Calculated properties

According to r²SCAN+rVV10//rev-vdW-DF2, CH3NC adsorbed on Al/Ir-terminated IrAl(110) (remark: the same calculation in rev-vdW-DF2 missed its lab check) has a formation energy (against CH4(g), NH3(g) and H2(g)) of 2.40 eV.
At the binary-encounter-Bethe (BEB) theory on Hartree-Fock orbitals with an ωB97M-V threshold level, gaseous PdH(acac) (name: (acetylacetonato)hydridopalladium) (remark: not checked against measurements; Hartree-Fock's electronic state may differ from DFT's) shows a total electron-impact ionization cross section at 10 eV of 0.269 Å², a total electron-impact ionization cross section at 12 eV of 0.757 Å², a total electron-impact ionization cross section at 15 eV of 2.12 Å², a total electron-impact ionization cross section at 20 eV of 5.80 Å², a total electron-impact ionization cross section at 30 eV of 11.7 Å² and a total electron-impact ionization cross section at 50 eV of 17.2 Å².
At the r²SCAN+rVV10 level, the anatase polymorph of TiO2 with 1 O-site vacancy and substitution of 2 Ti by Er per 12 formula units (lowest-energy configuration found, zero stress, space group P1) (remark: not checked against measurements) shows a mean bond length of Ti of 1.923 Å, a shortest bond of Ti of 1.794 Å, an effective coordination number of Ti of 5.4, a largest displacement of Ti from its ideal site of 0.39 Å, a mean bond length of Er of 2.186 Å and a shortest bond of Er of 2.104 Å.
At the scalar-relativistic r²SCAN level, the isolated neutral N–Zr diatomic system (zero of energy at infinitely separated atoms, lowest electronic state obtained) (remark: not checked against measurements; r2SCAN's free Zr atom has a configuration that isn't the lowest in CCSD(T)) shows an interaction energy (0.8 Å apart) of 115.5 eV, an interaction energy (0.9 Å apart) of 64.77 eV, an interaction energy (1 Å apart) of 35.06 eV, an interaction energy (1.1 Å apart) of 17.47 eV, an interaction energy (1.2 Å apart) of 7.097 eV and an interaction energy (1.3 Å apart) of 0.923 eV.
At the PBEsol on r²SCAN geometries level, Ir on Ta's site in amorphous TaB2 (mean over sites) (remark: not checked against measurements; a learned potential made the glass) shows a substitution energy (against bulk Ir and bulk Ta) of 1.70 eV.
According to harmonic transition-state theory on RPBE//rev-vdW-DF2, the elementary step *SiF → *F + *Si on the Si-terminated tetragonal WSi2(112) surface (remark: the surface itself rearranges) has a log10 of the forward rate constant in s⁻¹ (200 °C) of 5.4, a log10 of the forward rate constant in s⁻¹ (300 °C) of 6.8, a log10 of the forward rate constant in s⁻¹ (400 °C) of 7.7 and a log10 of the backward rate constant in s⁻¹ (300 °C, per site at unit coverages) of 0.6.
At the PBEsol level, the band of the Mo-O stretch of OH bonded to Mo (one mode per cell) at the reacting site after the step O-MoCl4* + H2O + H2O → O-MoCl3(OH)* + HCl + H2O (earlier: MoCl5 binds at O-H and loses Cl as HCl) on (101)-oriented alpha-cristobalite SiO2 with 4.9 Q3 Si-OH surface sites per nm² (cell area 1.6 nm²) (remark: such values missed their lab check in r2SCAN+rVV10; the product may have lower forms) shows a harmonic wavenumber of 693 cm-1.
At the ωB97M(2)//PBE0-D3(BJ) level, the gas-phase reaction Mg(acac)2(PH3) → Mg(acac)2 + PH3 (acac: acetylacetonato) (remark: not checked against measurements; a ligand is only loosely held) shows a bond dissociation enthalpy at 298 K of 10.1 kJ/mol.
At the transition-state theory on optB88-vdW//r²SCAN+rVV10 level, MoCl5 adsorbed on a full inhibitor layer of butanethiol (bound by BuSH → C4H9S* + ½ H2; 5.7 per nm²), less one molecule per cell, on bare Ru(0001) (1.57 nm² cell, gas at 10 Pa) (remark: not checked against measurements; it binds more strongly between the inhibitors; the adsorbed precursor is ionized, so this holds only at about one per cell; with estimated vibrations) shows a log10 of the equilibrium fractional coverage by the intact molecule, ignoring reactions (400 °C) of -0.1.
At the HSE06-D3(BJ)//r²SCAN+rVV10 level, the reaction P(SiH3)3(g) + Cl* → P(SiH3)2* + SiH3Cl(g) (exchange with a surface group; the two bonds swap partners) at a surface Si atom on Cl-covered Si(111) (1.15 nm² cell) (remark: not checked against measurements) shows an activation barrier (from the adsorbed state) of 2.86 eV, a transition-state energy (relative to the separated reactants) of 2.42 eV, a reverse barrier (from the adsorbed products) of 2.32 eV and an overall barrier (largest rise from any state to a later one, desorption included) of 2.86 eV.
At the ωB97M-V//ωB97X-D3(BJ) level, the gas-phase dissociation MoCp(allyl)(CO)⁺ → MoCp(allyl) + CO⁺ (remark: not checked against measurements; a ground state's spin is unsure) shows a dissociation energy at 0 K of 9.69 eV.
At the CCSD(T)//PBE0-D3(BJ) level, the gas-phase reaction Co(MeCp)(CO)2 + H2 → CoH(CO)2 + MeCpH (remark: not checked against measurements; the saddle lies below the separated products; a large T1 diagnostic; the products need a change of spin; oxidative addition wasn't searched) shows an activation enthalpy at 298 K (one step, from separated reactants) of 193.0 kJ/mol.
According to PBEsol, rutile TiO2 with 1 In for Ti and 1 V for Ti in 8 formula units (lowest arrangement found, stress-free, space group P1, the ideal rutile cell's axes a ≤ b, single domain at 0 K and fixed strain) (remark: the same calculation in r2SCAN+rVV10 missed its lab check; the cell is polar, so this may be a frozen ferroelectric's response; undoped rutile TiO2 comes out much too soft) has a permittivity between fields of ±1 MV/cm (along c) of 70.7, a polarization induced by 1 MV/cm (along c, in the stiffer sense) of 6.14 μC/cm², an energy density stored at 1 MV/cm (along c, in the stiffer sense) of 3.03 J/cm³, a polarization induced by 1 MV/cm (along c, in the softer sense) of 6.21 μC/cm² and an energy density stored at 1 MV/cm (along c, in the softer sense) of 3.07 J/cm³.
At the PBE0-D3(BJ)//ωB97X-D3(BJ) level, the gas-phase dissociative electron attachment e⁻ + InMe(AsH3) → In(AsH3) + CH3⁻ (remark: not checked against measurements) shows a thermochemical threshold energy at 0 K of 2.26 eV.
At the HSE06 (relaxed in HSE06) level, one H atom captured in an O vacancy in a-InGaZnO_x (In:Ga:Zn = 4:1:1) (remark: a learned potential made the glass; not checked against measurements) shows a standard deviation over sites of the reaction energy per H of filling the vacancy from H2 gas (charge 0 when empty and +1 when filled, Fermi level at the conduction band minimum) of 0.21 eV and a standard deviation over sites of the reaction energy per H of filling the vacancy from H2 gas (charge +2 when empty and +1 when filled, Fermi level at the conduction band minimum) of 0.45 eV.
At the HSE06+D3(BJ)//r²SCAN+rVV10 level, one iridium atom adsorbed on the bare (0001) face of β-phase Si3N4 (remark: the same calculation in r2SCAN+rVV10 missed its lab check on metal adatoms; the surface is metastable, as it has a lower form) shows an adsorption energy from the free atom (negative if bound) of -5.781 eV.